Computed values

Task: estimate the PBEsol result for PtFe6Ni7 (P4/mmm).
Answer: spin polarisation near the Fermi level -33.61 % and largest spin moment on one atom 2.610 μB